Calculated properties

BLYP run on Ag3PTe4 in Pmn2_1, (100)-oriented surface, 8.7 Å thick finished: E_vac − E_CBM = 3.32 eV
DFT (LDA) run on CrSeBr in P3m1, sheet, 2 monolayers (remark: doubtful) finished: E_vac − E_CBM = 4.36 eV
DFT-HSE06 run on GeTiSe3 in R-3, sheet, 2 monolayers finished: E_vac − E_CBM = 4.75 eV
r2SCAN+D3(BJ) run on ZrSeTe in Cm, sheet, 1 layer finished: E_vac − E_CBM = 4.95 eV
HISS run on Cd2OSe in I-42d, (110) surface, 7.9 Å film finished: E_vac − E_CBM = 4.30 eV
r2SCAN+D3(BJ) run on Sn2ZrS6 in P-31m, sheet, 3 monolayers finished: E_vac − E_CBM = 5.84 eV
DFT-r2SCAN run on SrO2 in Immm, (100)-oriented surface, 6.3 Å thick finished: E_vac − E_CBM = 1.21 eV
DFT-HSE06 run on BiCa2F in P4/nmm, (100)-oriented surface, 11.6 Å thick finished: E_vac − E_CBM = 2.17 eV
r2SCAN+D3(BJ)-ATM run on Mo3RbSe3 in P6_3/m, (0001)-oriented surface, 4.5 Å thick finished: E_vac − E_CBM = 4.17 eV
DFT-r2SCAN run on ordered In0.8Al0.2P0.4Sb0.6 in C2, (100)-oriented surface, 4.9 Å thick finished: E_vac − E_CBM = 4.56 eV
r2SCAN+D3(BJ)-ATM run on Pd2GeO6 in C2/m, sheet, 3 monolayers finished: E_vac − E_CBM = 6.54 eV
DFT (LDA) run on BiYO4 in C2/c, (010)-oriented surface, 16.6 Å thick finished: E_vac − E_CBM = 6.43 eV
DFT (LDA) run on CdO in I4/mcm, (100) surface, 7.6 Å film finished: E_vac − E_CBM = 5.30 eV
SCAN+rVV10 run on Ti2V2O7 in P-1, (010)-oriented surface, 15.0 Å thick finished: E_vac − E_CBM = 5.08 eV
DFT-PBEsol run on MnKO4 in Pnma, (001)-oriented surface, 7.4 Å thick finished: E_vac − E_CBM = 5.53 eV
revTPSS run on CaB2C2 in I4/mcm, (100)-oriented surface, 5.3 Å thick finished: E_vac − E_CBM = 2.77 eV